Relaxed structures from a DFT study of the ligand transfer F* + SiCl3(CH3) → Cl* + SiFCl2(CH3), which hands Cl to a top Sc atom (originally bonded to 5 F) on ScF3(100) at its fivefold site

They can include metastable forms and reference structures, such as a clean host or a free molecule. Learned potentials proposed many of the starting structures, and made any amorphous part.

A slab (CCl3F90H3Sc30Si), relaxed in r2SCAN+rVV10 with the first 35 atoms held:
128
Lattice="12.7155 0 0 0 12.7155 0 0 0 27.5" pbc="T T F"
F 8.837 1.39 6.002
F 1.21 3.934 6.002
F 6.298 6.477 6
F 11.379 9.02 6.001
F 3.749 11.561 6.002
Sc 8.912 1.263 7.825
Sc 1.282 3.806 7.824
Sc 6.368 6.349 7.822
Sc 11.455 8.892 7.823
Sc 3.825 11.435 7.824
F 10.866 0.598 7.906
F 0.639 1.844 7.917
F 3.237 3.141 7.907
F 5.725 4.387 7.915
F 8.323 5.684 7.906
F 10.812 6.931 7.918
F 0.694 8.227 7.902
F 3.183 9.474 7.919
F 5.78 10.771 7.904
F 8.268 12.017 7.918
F 4.487 0.663 8.087
F 6.963 1.904 8.101
F 9.573 3.205 8.089
F 12.049 4.447 8.099
F 1.943 5.748 8.091
F 4.419 6.989 8.096
F 7.029 8.292 8.088
F 9.506 9.533 8.1
F 12.117 10.835 8.087
F 1.877 12.076 8.102
Sc 0.005 0.001 8.293
Sc 5.091 2.544 8.293
Sc 10.177 5.087 8.293
Sc 2.548 7.63 8.292
Sc 7.634 10.173 8.293
F 8.985 1.137 9.972
F 1.36 3.702 9.999
F 6.445 6.229 9.968
F 11.518 8.764 9.967
F 3.895 11.335 9.97
F 12.644 0.143 10.207
F 4.993 2.684 10.207
F 10.075 5.244 10.205
F 2.45 7.749 10.206
F 7.562 10.321 10.207
Sc 8.91 1.264 11.924
F 6.995 1.898 11.945
F 12.076 4.448 11.946
Sc 6.369 6.352 11.919
Sc 11.457 8.892 11.918
Sc 3.826 11.436 11.923
F 4.459 0.637 12.015
F 9.544 3.181 11.979
Sc 1.279 3.804 11.969
F 4.45 6.987 11.954
F 7.011 8.266 11.978
F 9.54 9.531 11.985
F 12.093 10.805 11.957
F 1.91 12.072 11.999
F 1.926 5.72 12.051
F 10.807 0.633 12.214
F 0.648 1.896 12.21
F 5.739 4.452 12.198
F 8.265 5.722 12.242
F 10.817 6.997 12.215
F 0.638 8.258 12.212
F 3.194 9.536 12.154
F 5.728 10.807 12.206
F 8.279 12.08 12.221
Sc 5.1 2.537 12.263
F 3.185 3.174 12.262
Sc 10.185 5.077 12.257
Sc 2.557 7.623 12.267
Sc 7.641 10.164 12.268
Sc 0.006 12.702 12.268
F 8.817 1.442 13.992
F 1.113 3.94 14.02
F 6.23 6.535 13.975
F 11.389 9.076 13.98
F 3.746 11.529 13.992
F 5.273 2.393 14.208
F 10.294 4.923 14.208
F 2.655 7.603 14.225
F 7.697 10.02 14.223
F 0.029 12.533 14.218
Sc 8.896 1.276 15.905
F 3.181 3.162 15.891
F 8.242 5.719 15.936
Sc 6.364 6.364 15.882
Sc 11.455 8.909 15.89
Sc 3.821 11.44 15.908
F 0.637 1.911 16.009
Sc 1.283 3.799 15.968
F 10.879 7.012 16.048
F 10.758 0.63 16.146
F 5.779 4.481 16.112
F 1.902 5.692 16.14
F 0.611 8.284 16.128
F 5.694 10.79 16.097
F 8.294 12.103 16.064
F 3.219 9.571 16.216
F 4.466 0.566 16.265
Sc 5.093 2.537 16.332
F 9.534 3.121 16.303
Sc 10.172 5.082 16.323
F 4.514 6.961 16.297
F 7.009 8.191 16.316
F 9.596 9.482 16.29
F 12.068 10.746 16.309
F 1.964 12.045 16.252
F 7.055 1.867 16.356
F 12.129 4.432 16.377
Sc 2.558 7.616 16.365
Sc 7.644 10.16 16.366
Sc 0.006 12.709 16.36
F 4.895 2.692 18.148
F 9.935 5.39 18.123
F 0.009 0.114 18.188
F 2.445 7.605 18.202
F 7.592 10.331 18.187
H 12.412 6.07 18.411
Cl 1.852 3.528 18.601
Cl 11.436 2.911 19.438
C 12.656 5.936 19.464
H 0.834 6.519 19.694
Si 0.257 4.171 19.818
H 11.811 6.285 20.058
Cl 0.912 3.876 21.713

A slab (CCl3F90H3Sc30Si), relaxed in r2SCAN+rVV10 with the first 35 atoms held:
128
Lattice="12.7155 0 0 0 12.7155 0 0 0 27.5" pbc="T T F"
F 8.837 1.39 6.002
F 1.21 3.934 6.002
F 6.298 6.477 6
F 11.379 9.02 6.001
F 3.749 11.561 6.002
Sc 8.912 1.263 7.825
Sc 1.282 3.806 7.824
Sc 6.368 6.349 7.822
Sc 11.455 8.892 7.823
Sc 3.825 11.435 7.824
F 10.866 0.598 7.906
F 0.639 1.844 7.917
F 3.237 3.141 7.907
F 5.725 4.387 7.915
F 8.323 5.684 7.906
F 10.812 6.931 7.918
F 0.694 8.227 7.902
F 3.183 9.474 7.919
F 5.78 10.771 7.904
F 8.268 12.017 7.918
F 4.487 0.663 8.087
F 6.963 1.904 8.101
F 9.573 3.205 8.089
F 12.049 4.447 8.099
F 1.943 5.748 8.091
F 4.419 6.989 8.096
F 7.029 8.292 8.088
F 9.506 9.533 8.1
F 12.117 10.835 8.087
F 1.877 12.076 8.102
Sc 0.005 0.001 8.293
Sc 5.091 2.544 8.293
Sc 10.177 5.087 8.293
Sc 2.548 7.63 8.292
Sc 7.634 10.173 8.293
F 8.992 1.209 10.002
F 1.342 3.699 9.972
F 6.446 6.258 9.968
F 11.538 8.816 9.965
F 3.899 11.322 9.973
F 12.633 0.125 10.211
F 5.012 2.663 10.206
F 10.074 5.161 10.209
F 2.459 7.772 10.207
F 7.531 10.254 10.207
Sc 1.282 3.811 11.925
Sc 6.366 6.35 11.921
Sc 11.458 8.899 11.918
Sc 3.827 11.438 11.926
F 4.453 0.639 12.008
Sc 8.914 1.264 11.974
F 6.993 1.9 12.013
F 12.075 4.427 11.992
F 1.901 5.732 12.004
F 4.447 6.984 11.959
F 9.535 9.517 11.993
F 12.076 10.816 12.043
F 1.908 12.061 11.965
F 9.536 3.185 12.15
F 10.842 6.992 12.087
F 6.994 8.266 12.073
F 8.296 12.063 12.093
F 10.828 0.653 12.24
F 0.67 1.905 12.195
F 3.184 3.194 12.194
F 5.745 4.444 12.155
F 8.27 5.737 12.213
F 0.647 8.284 12.225
F 3.206 9.535 12.205
F 5.727 10.815 12.219
Sc 5.096 2.537 12.27
Sc 10.185 5.092 12.269
Sc 2.556 7.625 12.269
Sc 7.642 10.172 12.267
Sc 0.018 12.713 12.274
F 8.766 1.213 14.03
F 1.208 3.943 13.993
F 6.226 6.417 13.981
F 11.34 8.953 13.987
F 3.731 11.587 13.996
F 5.113 2.455 14.225
F 10.316 5.196 14.217
F 2.655 7.495 14.223
F 7.721 10.182 14.228
F 0.162 12.584 14.227
F 9.559 3.179 15.936
Sc 1.278 3.824 15.908
Sc 6.353 6.361 15.893
Sc 11.452 8.9 15.902
Sc 3.811 11.457 15.91
F 10.809 0.611 15.963
Sc 8.92 1.284 15.982
F 0.615 8.262 16.038
F 0.675 1.942 16.149
F 3.143 3.187 16.126
F 5.755 4.485 16.134
F 8.234 5.766 16.121
F 6.977 8.232 16.089
F 3.226 9.567 16.093
F 7.035 1.891 16.219
F 5.689 10.844 16.167
F 4.435 0.586 16.281
F 12.144 4.44 16.28
Sc 10.18 5.09 16.343
F 1.918 5.666 16.288
F 4.515 6.968 16.345
F 10.846 7.054 16.302
F 9.603 9.541 16.253
F 12.096 10.737 16.285
F 8.318 12.112 16.336
Sc 5.1 2.541 16.375
Sc 2.557 7.628 16.365
Sc 7.632 10.168 16.361
F 1.966 12.04 16.358
Sc 0.006 12.713 16.358
F 12.529 0.105 18.186
F 5.035 2.649 18.202
F 10.048 4.944 18.167
F 2.425 7.794 18.184
F 7.585 9.95 18.186
H 9.807 11.282 18.456
Cl 9.355 1.84 18.598
Cl 6.777 0.003 19.467
C 9.831 11.538 19.516
Si 8.748 0.258 19.845
H 10.855 11.803 19.787
H 9.493 10.673 20.088
Cl 8.984 0.968 21.728

A slab (CCl3F90H3Sc30Si), relaxed in r2SCAN+rVV10 with the first 35 atoms held:
128
Lattice="12.7155 0 0 0 12.7155 0 0 0 27.5" pbc="T T F"
F 8.837 1.39 6.002
F 1.21 3.934 6.002
F 6.298 6.477 6
F 11.379 9.02 6.001
F 3.749 11.561 6.002
Sc 8.912 1.263 7.825
Sc 1.282 3.806 7.824
Sc 6.368 6.349 7.822
Sc 11.455 8.892 7.823
Sc 3.825 11.435 7.824
F 10.866 0.598 7.906
F 0.639 1.844 7.917
F 3.237 3.141 7.907
F 5.725 4.387 7.915
F 8.323 5.684 7.906
F 10.812 6.931 7.918
F 0.694 8.227 7.902
F 3.183 9.474 7.919
F 5.78 10.771 7.904
F 8.268 12.017 7.918
F 4.487 0.663 8.087
F 6.963 1.904 8.101
F 9.573 3.205 8.089
F 12.049 4.447 8.099
F 1.943 5.748 8.091
F 4.419 6.989 8.096
F 7.029 8.292 8.088
F 9.506 9.533 8.1
F 12.117 10.835 8.087
F 1.877 12.076 8.102
Sc 0.005 0.001 8.293
Sc 5.091 2.544 8.293
Sc 10.177 5.087 8.293
Sc 2.548 7.63 8.292
Sc 7.634 10.173 8.293
F 8.923 1.173 10.002
F 1.314 3.709 9.973
F 6.424 6.22 9.972
F 11.527 8.783 9.966
F 3.868 11.324 9.969
F 12.701 0.119 10.208
F 5.076 2.682 10.208
F 10.101 5.21 10.21
F 2.462 7.758 10.209
F 7.573 10.319 10.205
Sc 1.271 3.809 11.927
Sc 6.361 6.351 11.924
Sc 11.454 8.893 11.918
Sc 3.83 11.437 11.922
F 4.47 0.635 11.967
Sc 8.909 1.26 11.975
F 9.541 3.183 12.028
F 12.076 4.451 12.023
F 1.91 5.724 12.031
F 4.446 6.991 11.981
F 7.013 8.259 11.956
F 9.544 9.544 11.983
F 12.113 10.8 12.005
F 10.816 0.611 12.107
F 6.995 1.908 12.134
F 3.172 3.178 12.114
F 1.919 12.083 12.066
F 0.639 1.909 12.202
F 5.724 4.456 12.231
F 8.256 5.715 12.218
F 10.808 6.998 12.173
F 0.633 8.253 12.218
F 3.179 9.542 12.192
F 5.724 10.785 12.17
F 8.259 12.075 12.231
Sc 5.081 2.539 12.268
Sc 10.172 5.082 12.275
Sc 2.55 7.625 12.273
Sc 7.639 10.158 12.266
Sc 0.005 12.709 12.27
F 9.026 1.345 14.03
F 1.255 3.901 14.005
F 6.281 6.554 13.988
F 11.356 9.024 13.981
F 3.848 11.567 13.983
F 4.925 2.451 14.214
F 10.26 5.026 14.23
F 2.638 7.541 14.229
F 7.667 9.969 14.218
F 12.669 12.637 14.231
F 6.986 1.883 15.944
Sc 1.266 3.822 15.925
Sc 6.353 6.374 15.899
Sc 11.446 8.897 15.892
Sc 3.83 11.454 15.897
Sc 8.888 1.266 15.983
F 8.301 12.068 15.966
F 0.633 1.944 16.148
F 5.716 4.498 16.059
F 8.219 5.73 16.089
F 10.854 7.023 16.145
F 0.61 8.286 16.075
F 5.695 10.806 16.139
F 1.951 12.05 16.094
F 9.532 3.142 16.207
F 1.902 5.677 16.243
F 3.217 9.582 16.159
F 4.427 0.578 16.331
F 10.763 0.613 16.333
Sc 5.085 2.543 16.338
F 3.112 3.18 16.28
F 12.135 4.428 16.318
F 4.503 6.974 16.314
F 6.987 8.206 16.346
F 9.592 9.484 16.29
F 12.048 10.75 16.28
Sc 10.167 5.078 16.373
Sc 2.55 7.635 16.374
Sc 7.644 10.167 16.355
Sc 0.013 12.704 16.366
F 5.295 2.623 18.159
F 10.059 5.201 18.198
F 2.428 7.726 18.199
F 7.67 10.389 18.182
F 0.227 12.631 18.191
H 10.432 11.637 18.425
Cl 8.19 1.267 18.605
Cl 11.212 2.251 19.419
C 10.344 11.806 19.499
Si 9.842 0.818 19.827
H 9.577 11.138 19.893
H 11.31 11.602 19.96
Cl 9.17 1.069 21.722

A slab (CCl3F90H3Sc30Si), relaxed in r2SCAN+rVV10 with the first 35 atoms held:
128
Lattice="12.7155 0 0 0 12.7155 0 0 0 27.5" pbc="T T F"
F 8.837 1.39 6.002
F 1.21 3.934 6.002
F 6.298 6.477 6
F 11.379 9.02 6.001
F 3.749 11.561 6.002
Sc 8.912 1.263 7.825
Sc 1.282 3.806 7.824
Sc 6.368 6.349 7.822
Sc 11.455 8.892 7.823
Sc 3.825 11.435 7.824
F 10.866 0.598 7.906
F 0.639 1.844 7.917
F 3.237 3.141 7.907
F 5.725 4.387 7.915
F 8.323 5.684 7.906
F 10.812 6.931 7.918
F 0.694 8.227 7.902
F 3.183 9.474 7.919
F 5.78 10.771 7.904
F 8.268 12.017 7.918
F 4.487 0.663 8.087
F 6.963 1.904 8.101
F 9.573 3.205 8.089
F 12.049 4.447 8.099
F 1.943 5.748 8.091
F 4.419 6.989 8.096
F 7.029 8.292 8.088
F 9.506 9.533 8.1
F 12.117 10.835 8.087
F 1.877 12.076 8.102
Sc 0.005 0.001 8.293
Sc 5.091 2.544 8.293
Sc 10.177 5.087 8.293
Sc 2.548 7.63 8.292
Sc 7.634 10.173 8.293
F 8.984 1.143 9.973
F 1.336 3.667 9.974
F 6.436 6.232 9.968
F 11.534 8.765 9.972
F 3.897 11.31 9.993
F 12.627 0.164 10.205
F 5.008 2.692 10.205
F 10.104 5.229 10.209
F 2.466 7.798 10.204
F 7.537 10.32 10.205
Sc 8.91 1.261 11.926
Sc 1.284 3.806 11.926
F 1.907 5.723 11.919
Sc 6.366 6.345 11.92
Sc 11.452 8.891 11.923
F 9.535 9.517 11.934
F 4.463 0.636 11.982
F 6.992 1.894 11.966
F 9.542 3.179 11.99
F 12.078 4.432 11.997
F 4.448 6.978 11.976
F 6.997 8.263 11.991
F 12.078 10.81 11.978
Sc 3.824 11.431 11.962
F 1.899 12.063 11.954
F 10.811 0.639 12.229
F 0.655 1.907 12.239
F 3.182 3.177 12.214
F 5.742 4.445 12.196
F 8.269 5.722 12.212
F 10.83 6.988 12.214
F 0.636 8.268 12.231
F 3.199 9.522 12.245
F 8.288 12.073 12.204
Sc 5.096 2.528 12.267
Sc 10.182 5.075 12.271
Sc 2.549 7.612 12.259
Sc 7.643 10.159 12.26
F 5.731 10.8 12.253
Sc 0.013 12.706 12.257
F 8.787 1.43 13.986
F 1.234 4.034 13.99
F 6.278 6.494 13.982
F 11.329 9.064 13.991
F 3.706 11.644 14
F 5.17 2.433 14.222
F 10.243 4.942 14.227
F 2.575 7.362 14.204
F 7.817 10.004 14.209
F 0.089 12.544 14.209
F 3.182 9.512 15.829
F 10.797 0.625 15.94
Sc 8.915 1.269 15.895
Sc 1.284 3.825 15.9
Sc 6.358 6.343 15.893
Sc 11.431 8.91 15.903
F 5.725 10.777 15.869
Sc 3.82 11.41 15.944
F 0.678 1.928 15.988
F 3.147 3.176 16.114
F 5.751 4.468 16.108
F 8.228 5.696 16.092
F 10.827 7.022 16.076
F 0.581 8.245 16.105
F 8.328 12.097 16.127
Sc 0.014 -0.001 16.308
F 4.462 0.565 16.257
F 7.06 1.86 16.291
F 9.557 3.101 16.315
F 12.143 4.41 16.298
F 4.505 6.951 16.287
Sc 2.549 7.63 16.317
F 7.006 8.186 16.28
Sc 7.626 10.161 16.322
F 12.078 10.758 16.262
F 1.934 12.035 16.26
Sc 5.097 2.51 16.368
Sc 10.184 5.073 16.369
F 1.906 5.661 16.376
F 9.592 9.502 16.378
F 2.591 7.967 18.133
F 7.355 10.309 18.142
F 3.977 10.981 18.059
F 5.043 2.661 18.193
F 10.111 5.253 18.189
Cl 12.49 0.283 18.597
H 5.957 9.202 19.535
H 4.328 8.454 19.629
Si 4.207 10.854 19.687
C 4.979 9.24 20.017
Cl 5.336 12.465 20.13
Cl 2.356 11.054 20.459
H 5.105 9.101 21.091

A slab (CCl3F90H3Sc30Si), relaxed in r2SCAN+rVV10 with the first 35 atoms held:
128
Lattice="12.7155 0 0 0 12.7155 0 0 0 27.5" pbc="T T F"
F 8.837 1.39 6.002
F 1.21 3.934 6.002
F 6.298 6.477 6
F 11.379 9.02 6.001
F 3.749 11.561 6.002
Sc 8.912 1.263 7.825
Sc 1.282 3.806 7.824
Sc 6.368 6.349 7.822
Sc 11.455 8.892 7.823
Sc 3.825 11.435 7.824
F 10.866 0.598 7.906
F 0.639 1.844 7.917
F 3.237 3.141 7.907
F 5.725 4.387 7.915
F 8.323 5.684 7.906
F 10.812 6.931 7.918
F 0.694 8.227 7.902
F 3.183 9.474 7.919
F 5.78 10.771 7.904
F 8.268 12.017 7.918
F 4.487 0.663 8.087
F 6.963 1.904 8.101
F 9.573 3.205 8.089
F 12.049 4.447 8.099
F 1.943 5.748 8.091
F 4.419 6.989 8.096
F 7.029 8.292 8.088
F 9.506 9.533 8.1
F 12.117 10.835 8.087
F 1.877 12.076 8.102
Sc 0.005 0.001 8.293
Sc 5.091 2.544 8.293
Sc 10.177 5.087 8.293
Sc 2.548 7.63 8.292
Sc 7.634 10.173 8.293
F 8.99 1.158 9.993
F 1.351 3.688 9.981
F 6.429 6.251 9.971
F 11.522 8.785 9.97
F 3.929 11.336 9.992
F 12.596 0.181 10.193
F 4.97 2.661 10.205
F 10.111 5.221 10.207
F 2.467 7.748 10.209
F 7.531 10.309 10.208
F 1.901 12.095 11.83
F 6.99 1.914 11.904
Sc 1.294 3.805 11.933
Sc 6.371 6.353 11.926
Sc 11.444 8.896 11.921
Sc 8.907 1.266 11.969
F 9.576 3.178 12.026
F 12.101 4.46 12
F 1.931 5.717 12.02
F 4.453 7 12.02
F 7.002 8.265 11.997
F 9.533 9.537 11.979
F 12.09 10.811 11.988
Sc 3.81 11.444 11.956
F 4.467 0.635 12.086
F 5.725 4.46 12.149
F 10.817 0.615 12.218
F 0.636 1.911 12.219
F 3.186 3.163 12.225
F 8.271 5.713 12.206
F 10.813 7.003 12.187
F 0.627 8.257 12.207
F 3.173 9.536 12.181
F 8.274 12.072 12.203
Sc 0.014 12.71 12.21
Sc 5.113 2.54 12.266
Sc 10.191 5.079 12.266
Sc 2.547 7.627 12.269
Sc 7.626 10.169 12.267
F 5.707 10.802 12.266
F 8.676 1.442 13.994
F 1.24 3.917 14.011
F 6.301 6.453 14
F 11.368 9.055 13.997
F 3.561 11.555 14.013
F 0.396 12.464 14.144
F 5.263 2.533 14.222
F 10.305 5.027 14.218
F 2.567 7.525 14.233
F 7.713 9.988 14.215
F 10.91 0.631 15.043
Sc 9.114 1.205 15.909
Sc 1.356 3.806 15.921
Sc 6.392 6.362 15.916
Sc 11.413 8.914 15.908
F 5.631 10.834 15.986
Sc 3.73 11.491 15.961
F 8.405 12.054 16.003
Sc 12.558 0.056 16.061
F 4.425 0.63 16.084
F 0.663 1.913 16.137
F 3.222 3.179 16.145
F 8.278 5.737 16.085
F 10.876 7.028 16.123
F 3.133 9.586 16.111
F 9.664 3.109 16.153
F 5.819 4.485 16.238
F 0.583 8.315 16.188
F 7.204 1.823 16.31
F 12.215 4.42 16.307
F 1.941 5.666 16.28
F 4.513 6.974 16.255
F 6.99 8.211 16.307
F 9.57 9.489 16.334
Sc 7.586 10.201 16.334
F 12.045 10.808 16.266
Sc 5.243 2.496 16.357
Sc 10.233 5.06 16.351
Sc 2.555 7.638 16.358
F 1.79 12.093 16.38
Cl 10.865 0.609 17.841
F 5.083 2.45 18.183
F 10.134 5.17 18.177
F 2.518 7.739 18.201
F 7.447 10.378 18.152
F 3.794 11.516 18.161
H 0.946 10.592 18.507
Cl 2.108 0.95 19.211
C 1.518 10.514 19.434
H 1.954 9.514 19.48
Si 2.824 11.785 19.455
H 0.839 10.656 20.276
Cl 4.057 11.705 21.04
